SrTiO3 perovskite, (111) film at +3% biaxial strain, space group Cc, pseudocubic axes a ≤ b ≤ c, single domain at 0 K and fixed strain by DFT (PBEsol) (remark: the same calculation in r2SCAN+rVV10 missed its lab check; the cell is polar, so this may be a frozen ferroelectric's response; r2SCAN+rVV10 missed a lab check of how strain shifts anatase's soft mode; omits the quantum motion that keeps real SrTiO3 non-polar) → induced out-of-plane polarisation at a field of 1 MV/cm, in the softer sense 5.58 μC/cm2, ESD (1 MV/cm, field normal to film, softer sense) 2.86 J/cm³
TiO2:Sc (rutile, 2 Sc_Ti + 1 V_O in 8 f.u.), most stable configuration found, pseudomorphic (110) film on MoO2, Cm symmetry, parent rutile axes a ≤ b, monodomain, 0 K, fixed strain by DFT (PBEsol) (remark: the same calculation in r2SCAN+rVV10 missed its lab check; for one orientation of the dopants; r2SCAN+rVV10 missed a lab check of how strain shifts anatase's soft mode; undoped rutile TiO2 comes out much too soft) → induced out-of-plane polarisation at a field of 1 MV/cm, in the softer sense 0.81 μC/cm2, ESD (1 MV/cm, field normal to film, softer sense) 0.41 J/cm³
BaTiO3 perovskite, (001) film clamped to the lattice of SrVO3, space group P4mm, pseudocubic axes a ≤ b, single domain at 0 K and fixed strain by r²SCAN+rVV10 with PBEsol's Born charges and ε∞ (remark: this method missed its lab check; the cell is polar, so this may be a frozen ferroelectric's response; r2SCAN+rVV10 missed a lab check of how strain shifts anatase's soft mode) → induced out-of-plane polarisation at a field of 1 MV/cm, in the softer sense 1.37 μC/cm2, ESD (1 MV/cm, field normal to film, softer sense) 0.70 J/cm³
TiO2:Ga (rutile, 2 Ga_Ti + 1 V_O in 8 f.u.), lowest-energy configuration found, (001) film under -2% biaxial strain, space group P1, ideal rutile axes with a ≤ b, single domain, constant strain, 0 K by DFT (PBEsol) (remark: the same calculation in r2SCAN+rVV10 missed its lab check; functionals disagree on whether it's polar; the cell is polar, so this may be a frozen ferroelectric's response; r2SCAN+rVV10 missed a lab check of how strain shifts anatase's soft mode; undoped rutile TiO2 comes out much too soft) → induced out-of-plane polarisation at a field of 1 MV/cm, in the softer sense 5.18 μC/cm2, ESD (1 MV/cm, field normal to film, softer sense) 2.59 J/cm³
perovskite SrTiO3:La,Al (1 La_Sr + 1 Al_Ti per 4 f.u.), lowest-energy site configuration examined, film of (001) orientation biaxially strained to +1%, P1 space group, pseudocubic axes with b ≥ a, single domain at 0 K with the lattice held fixed by DFT (PBEsol) (remark: the same calculation in r2SCAN+rVV10 missed its lab check; for one orientation of the dopants; the cell is polar, so this may be a frozen ferroelectric's response; r2SCAN+rVV10 missed a lab check of how strain shifts anatase's soft mode; omits the quantum motion that keeps real SrTiO3 non-polar) → induced out-of-plane polarisation at a field of 1 MV/cm, in the softer sense 5.56 μC/cm2, ESD (1 MV/cm, field normal to film, softer sense) 2.77 J/cm³
TiO2:Y (rutile, 2 Y_Ti + 1 V_O in 8 f.u.), lowest-energy config. found, (101) film strained to match MoO2, s.g. P1, ideal rutile axes, monodomain, 0 K, const. strain by DFT-LDA (remark: the same calculation in r2SCAN+rVV10 missed its lab check; r2SCAN+rVV10 missed a lab check of how strain shifts anatase's soft mode; undoped rutile TiO2 comes out much too soft) → induced out-of-plane polarisation at a field of 1 MV/cm, in the softer sense 3.10 μC/cm2, ESD (1 MV/cm, field normal to film, softer sense) 1.55 J/cm³
rutile TiO2 with 1 Al for Ti and 1 F for O in 8 formula units, lowest arrangement found, (110) film clamped to the lattice of SnO2, space group P1, the ideal rutile cell's axes a ≤ b, single domain at 0 K and fixed strain by r²SCAN+rVV10 with PBEsol's Born charges and ε∞ (remark: this method missed its lab check; the cell is polar, so this may be a frozen ferroelectric's response; r2SCAN+rVV10 missed a lab check of how strain shifts anatase's soft mode; undoped rutile TiO2 comes out much too soft) → induced out-of-plane polarisation at a field of 1 MV/cm, in the softer sense 3.58 μC/cm2, ESD (1 MV/cm, field normal to film, softer sense) 1.81 J/cm³
TiO2:Al (rutile, 2 Al_Ti + 1 V_O in 16 f.u.), lowest arrangement found, (100) film at 0% biaxial strain, space group Fmm2, the ideal rutile cell's axes, single domain at 0 K and fixed strain by DFT-LDA (remark: the same calculation in r2SCAN+rVV10 missed its lab check; functionals give different space groups; r2SCAN+rVV10 missed a lab check of how strain shifts anatase's soft mode; undoped rutile TiO2 comes out much too soft) → induced out-of-plane polarisation at a field of 1 MV/cm, in the softer sense 6.77 μC/cm2, ESD (1 MV/cm, field normal to film, softer sense) 3.28 J/cm³
TiO2:Al (rutile, 2 Al_Ti + 1 V_O in 8 f.u.), (110) film with in-plane lattice fixed to SnO2, most favorable arrangement found, P1 symmetry, a ≤ b in the ideal rutile frame, one domain, fixed-cell response at 0 K by r²SCAN+rVV10 with PBEsol's Born charges and ε∞ (remark: this method missed its lab check; the cell is polar, so this may be a frozen ferroelectric's response; r2SCAN+rVV10 missed a lab check of how strain shifts anatase's soft mode; undoped rutile TiO2 comes out much too soft) → induced out-of-plane polarisation at a field of 1 MV/cm, in the softer sense 4.58 μC/cm2, ESD (1 MV/cm, field normal to film, softer sense) 2.22 J/cm³
BaTiO3 perovskite, (001)-oriented film under -2% biaxial strain, space group P4mm, pseudocubic axes with a ≤ b, single domain, 0 K, constant strain by r²SCAN+rVV10 with PBEsol's Born charges and ε∞ (remark: this method missed its lab check; the cell is polar, so this may be a frozen ferroelectric's response; r2SCAN+rVV10 missed a lab check of how strain shifts anatase's soft mode) → induced out-of-plane polarisation at a field of 1 MV/cm, in the softer sense 1.82 μC/cm2, ESD (1 MV/cm, field normal to film, softer sense) 0.91 J/cm³
rutile-phase TiO2 containing 1 Al in place of Ti and 1 F in place of O per 8 formula units, most stable configuration found, pseudomorphic (110) film on IrO2, Cm symmetry, parent rutile axes a ≤ b, monodomain, 0 K, fixed strain by DFT-LDA (remark: the same calculation in r2SCAN+rVV10 missed its lab check; the cell is polar, so this may be a frozen ferroelectric's response; r2SCAN+rVV10 missed a lab check of how strain shifts anatase's soft mode; undoped rutile TiO2 comes out much too soft) → induced out-of-plane polarisation at a field of 1 MV/cm, in the softer sense 7.26 μC/cm2, ESD (1 MV/cm, field normal to film, softer sense) 3.59 J/cm³
KTaO3 perovskite, (001)-oriented film under -1% biaxial strain, space group P4mm, pseudocubic axes with a ≤ b, single domain, 0 K, constant strain by r²SCAN+rVV10 with PBEsol's Born charges and ε∞ (remark: this method missed its lab check; functionals disagree on how polar it is; seems to include a switch that may be irreversible; the cell is polar, so this may be a frozen ferroelectric's response; r2SCAN+rVV10 missed a lab check of how strain shifts anatase's soft mode; the soft mode is very sensitive to the pseudopotentials) → induced out-of-plane polarisation at a field of 1 MV/cm, in the softer sense 30.47 μC/cm2, ESD (1 MV/cm, field normal to film, softer sense) 3.82 J/cm³
rutile-phase TiO2, (111) film at +3% biaxial strain, space group Cc, the ideal rutile cell's axes a ≤ b, single domain at 0 K and fixed strain by r²SCAN+rVV10 with PBEsol's Born charges and ε∞ (remark: this method missed its lab check; functionals disagree on how polar it is; the cell is polar, so this may be a frozen ferroelectric's response; r2SCAN+rVV10 missed a lab check of how strain shifts anatase's soft mode; undoped rutile TiO2 comes out much too soft) → induced out-of-plane polarisation at a field of 1 MV/cm, in the softer sense 18.11 μC/cm2, ESD (1 MV/cm, field normal to film, softer sense) 8.96 J/cm³
perovskite SrTiO3 with 3 Ba for Sr in 4 formula units, lowest arrangement found, (001) film at -1% biaxial strain, space group P4mm, pseudocubic axes a ≤ b, single domain at 0 K and fixed strain by DFT-LDA (remark: the same calculation in r2SCAN+rVV10 missed its lab check; functionals give different space groups; for one orientation of the dopants; the cell is polar, so this may be a frozen ferroelectric's response; r2SCAN+rVV10 missed a lab check of how strain shifts anatase's soft mode; omits the quantum motion that keeps real SrTiO3 non-polar) → induced out-of-plane polarisation at a field of 1 MV/cm, in the softer sense 4.63 μC/cm2, ESD (1 MV/cm, field normal to film, softer sense) 2.45 J/cm³
rutile-phase TiO2 containing 1 Al in place of Ti and 1 F in place of O per 8 formula units, lowest-energy arrangement considered, -2% biaxial epitaxial strain, (110) film, space group Cm, ideal rutile axes ordered a ≤ b, single-domain state at 0 K with strain held fixed by DFT-LDA (remark: the same calculation in r2SCAN+rVV10 missed its lab check; the cell is polar, so this may be a frozen ferroelectric's response; r2SCAN+rVV10 missed a lab check of how strain shifts anatase's soft mode; undoped rutile TiO2 comes out much too soft) → induced out-of-plane polarisation at a field of 1 MV/cm, in the softer sense 8.85 μC/cm2, ESD (1 MV/cm, field normal to film, softer sense) 4.75 J/cm³
TiO2:Al (rutile, 2 Al_Ti + 1 V_O in 8 f.u.), lowest arrangement found, (110) film strained 50% of the way to the lattice of RuO2, space group Cm, the ideal rutile cell's axes a ≤ b, single domain at 0 K and fixed strain by DFT-LDA (remark: the same calculation in r2SCAN+rVV10 missed its lab check; r2SCAN+rVV10 missed a lab check of how strain shifts anatase's soft mode; undoped rutile TiO2 comes out much too soft) → induced out-of-plane polarisation at a field of 1 MV/cm, in the softer sense 3.19 μC/cm2, ESD (1 MV/cm, field normal to film, softer sense) 1.64 J/cm³
TiO2:Al (rutile, 2 Al_Ti + 1 V_O in 16 f.u.), lowest arrangement found, (110) film strained 50% of the way to the lattice of SnO2, space group Cm, the ideal rutile cell's axes a ≤ b, single domain at 0 K and fixed strain by DFT-LDA (remark: the same calculation in r2SCAN+rVV10 missed its lab check; the rutile cell can't hold a distortion that may lower it; for one orientation of the dopants; the cell is polar, so this may be a frozen ferroelectric's response; r2SCAN+rVV10 missed a lab check of how strain shifts anatase's soft mode; undoped rutile TiO2 comes out much too soft) → induced out-of-plane polarisation at a field of 1 MV/cm, in the softer sense 3.59 μC/cm2, ESD (1 MV/cm, field normal to film, softer sense) 1.79 J/cm³
germanium-alloyed rutile TiO2 containing 1 Ge in place of Ti per 8 formula units, single-domain (110)-oriented film, pseudomorphic on IrO2, Cm symmetry, axes of the ideal rutile cell with a ≤ b, at 0 K and constant strain by r²SCAN+rVV10 with PBEsol's Born charges and ε∞ (remark: this method missed its lab check; for one orientation of the dopants; seems to include a switch that may be irreversible; the cell is polar, so this may be a frozen ferroelectric's response; r2SCAN+rVV10 missed a lab check of how strain shifts anatase's soft mode; undoped rutile TiO2 comes out much too soft) → induced out-of-plane polarisation at a field of 1 MV/cm, in the softer sense 21.37 μC/cm2, ESD (1 MV/cm, field normal to film, softer sense) 6.62 J/cm³
KNbO3 perovskite, (001) film at -1% biaxial strain, space group Cm, pseudocubic axes a ≤ b, single domain at 0 K and fixed strain by r²SCAN+rVV10 with PBEsol's Born charges and ε∞ (remark: this method missed its lab check; functionals give different space groups; the cell is polar, so this may be a frozen ferroelectric's response; r2SCAN+rVV10 missed a lab check of how strain shifts anatase's soft mode) → induced out-of-plane polarisation at a field of 1 MV/cm, in the softer sense 1.82 μC/cm2, ESD (1 MV/cm, field normal to film, softer sense) 0.93 J/cm³
Sr-site-substituted SrTiO3 in the perovskite structure (3 Ba per 4 f.u.), lowest arrangement found, (001) film clamped to the lattice of SrMoO3, space group Pm, pseudocubic axes a ≤ b, single domain at 0 K and fixed strain by DFT-LDA (remark: the same calculation in r2SCAN+rVV10 missed its lab check; for one orientation of the dopants; seems to include a switch that may be irreversible; the cell is polar, so this may be a frozen ferroelectric's response; r2SCAN+rVV10 missed a lab check of how strain shifts anatase's soft mode; omits the quantum motion that keeps real SrTiO3 non-polar) → induced out-of-plane polarisation at a field of 1 MV/cm, in the softer sense 40.06 μC/cm2, ESD (1 MV/cm, field normal to film, softer sense) 4.18 J/cm³
Sr-site-substituted SrTiO3 in the perovskite structure (1 Ba per 4 f.u.), (111) film clamped to the lattice of SrRuO3, space group Pm, pseudocubic axes a ≤ b ≤ c, single domain at 0 K and fixed strain by DFT (PBEsol) (remark: the same calculation in r2SCAN+rVV10 missed its lab check; functionals disagree on how polar it is; for one orientation of the dopants; seems to include a switch that may be irreversible; the cell is polar, so this may be a frozen ferroelectric's response; r2SCAN+rVV10 missed a lab check of how strain shifts anatase's soft mode; omits the quantum motion that keeps real SrTiO3 non-polar) → induced out-of-plane polarisation at a field of 1 MV/cm, in the softer sense 55.57 μC/cm2, ESD (1 MV/cm, field normal to film, softer sense) 3.43 J/cm³
rutile TiO2 with 2 Al for Ti and 1 O vacancy in 16 formula units, lowest arrangement found, (110) film strained 50% of the way to the lattice of RuO2, space group Cm, the ideal rutile cell's axes a ≤ b, single domain at 0 K and fixed strain by r²SCAN+rVV10 with PBEsol's Born charges and ε∞ (remark: this method missed its lab check; the rutile cell can't hold a distortion that may lower it; for one orientation of the dopants; the cell is polar, so this may be a frozen ferroelectric's response; r2SCAN+rVV10 missed a lab check of how strain shifts anatase's soft mode; undoped rutile TiO2 comes out much too soft) → induced out-of-plane polarisation at a field of 1 MV/cm, in the softer sense 8.53 μC/cm2, ESD (1 MV/cm, field normal to film, softer sense) 4.27 J/cm³
Sr-site-substituted SrTiO3 in the perovskite structure (1 Ba per 4 f.u.), (110) film at 0% biaxial strain, space group Pm, pseudocubic axes a ≤ b, single domain at 0 K and fixed strain by DFT (PBEsol) (remark: the same calculation in r2SCAN+rVV10 missed its lab check; for one orientation of the dopants; seems to include a switch that may be irreversible; the cell is polar, so this may be a frozen ferroelectric's response; r2SCAN+rVV10 missed a lab check of how strain shifts anatase's soft mode; omits the quantum motion that keeps real SrTiO3 non-polar) → induced out-of-plane polarisation at a field of 1 MV/cm, in the softer sense 50.89 μC/cm2, ESD (1 MV/cm, field normal to film, softer sense) 3.18 J/cm³
TiO2:Al (rutile, 2 Al_Ti + 1 V_O in 8 f.u.), lowest arrangement found, (110) film strained 50% of the way to the lattice of MoO2, space group Cm, the ideal rutile cell's axes a ≤ b, single domain at 0 K and fixed strain by r²SCAN+rVV10 with PBEsol's Born charges and ε∞ (remark: this method missed its lab check; the cell is polar, so this may be a frozen ferroelectric's response; r2SCAN+rVV10 missed a lab check of how strain shifts anatase's soft mode; undoped rutile TiO2 comes out much too soft) → induced out-of-plane polarisation at a field of 1 MV/cm, in the softer sense 4.34 μC/cm2, ESD (1 MV/cm, field normal to film, softer sense) 2.40 J/cm³
TiO2:Mg (rutile, 1 Mg_Ti + 1 V_O in 8 f.u.), lowest-energy config. found, (101) film strained to match IrO2, s.g. P1, ideal rutile axes, monodomain, 0 K, const. strain by r²SCAN+rVV10 with PBEsol's Born charges and ε∞ (remark: this method missed its lab check; for one orientation of the dopants; r2SCAN+rVV10 missed a lab check of how strain shifts anatase's soft mode; undoped rutile TiO2 comes out much too soft) → induced out-of-plane polarisation at a field of 1 MV/cm, in the softer sense 6.88 μC/cm2, ESD (1 MV/cm, field normal to film, softer sense) 3.41 J/cm³
anatase (TiO2)_8 containing 1 substitutional Hf at Ti positions, (101) film at -2% biaxial strain, space group Cm, the ideal anatase cell's axes, single domain at 0 K and fixed strain by DFT-LDA (remark: the same calculation in r2SCAN+rVV10 missed its lab check; r2SCAN+rVV10 missed a lab check of how strain shifts anatase's soft mode) → induced out-of-plane polarisation at a field of 1 MV/cm, in the softer sense 5.68 μC/cm2, ESD (1 MV/cm, field normal to film, softer sense) 2.88 J/cm³
rocksalt MgO with 1 Mg replaced by Be in a supercell of 16 formula units, (001) film clamped to the lattice of TiN, space group Cm, pseudocubic axes a ≤ b, single domain at 0 K and fixed strain by DFT (PBEsol) (remark: not checked against measurements; r2SCAN+rVV10 missed a lab check of how strain shifts anatase's soft mode; r2SCAN+rVV10 misses the rise in permittivity seen in real (Be,Mg)O films) → induced out-of-plane polarisation at a field of 1 MV/cm, in the softer sense 0.83 μC/cm2, ESD (1 MV/cm, field normal to film, softer sense) 0.42 J/cm³
Sr-site-substituted SrTiO3 in the perovskite structure (4 Ba per 8 f.u.), one quasi-random cell, (001) film clamped to the lattice of SrRuO3, space group P42mc, pseudocubic axes a ≤ b, single domain at 0 K and fixed strain by r²SCAN+rVV10 with PBEsol's Born charges and ε∞ (remark: this method missed its lab check; for one orientation of the dopants; the cell is polar, so this may be a frozen ferroelectric's response; r2SCAN+rVV10 missed a lab check of how strain shifts anatase's soft mode; omits the quantum motion that keeps real SrTiO3 non-polar) → induced out-of-plane polarisation at a field of 1 MV/cm, in the softer sense 3.55 μC/cm2, ESD (1 MV/cm, field normal to film, softer sense) 1.85 J/cm³
TiO2:Al (rutile, 2 Al_Ti + 1 V_O in 8 f.u.), lowest-energy configuration found, (101) film under +2% biaxial strain, space group P1, ideal rutile axes, single domain, 0 K, constant strain by r²SCAN+rVV10 with PBEsol's Born charges and ε∞ (remark: this method missed its lab check; the cell is polar, so this may be a frozen ferroelectric's response; r2SCAN+rVV10 missed a lab check of how strain shifts anatase's soft mode; undoped rutile TiO2 comes out much too soft) → induced out-of-plane polarisation at a field of 1 MV/cm, in the softer sense 5.54 μC/cm2, ESD (1 MV/cm, field normal to film, softer sense) 2.77 J/cm³
rutile-phase TiO2 containing 1 Al in place of Ti and 1 F in place of O per 8 formula units, lowest-energy config. found, (101) film strained to match MoO2, s.g. P1, ideal rutile axes, monodomain, 0 K, const. strain by r²SCAN+rVV10 with PBEsol's Born charges and ε∞ (remark: this method missed its lab check; functionals disagree on how polar it is; for one orientation of the dopants; the cell is polar, so this may be a frozen ferroelectric's response; r2SCAN+rVV10 missed a lab check of how strain shifts anatase's soft mode; undoped rutile TiO2 comes out much too soft) → induced out-of-plane polarisation at a field of 1 MV/cm, in the softer sense 10.88 μC/cm2, ESD (1 MV/cm, field normal to film, softer sense) 5.44 J/cm³
rutile TiO2, (101) film clamped to the lattice of MoO2, space group P1, the ideal rutile cell's axes, single domain at 0 K and fixed strain by DFT-LDA (remark: the same calculation in r2SCAN+rVV10 missed its lab check; r2SCAN+rVV10 missed a lab check of how strain shifts anatase's soft mode; undoped rutile TiO2 comes out much too soft) → induced out-of-plane polarisation at a field of 1 MV/cm, in the softer sense 14.37 μC/cm2, ESD (1 MV/cm, field normal to film, softer sense) 7.46 J/cm³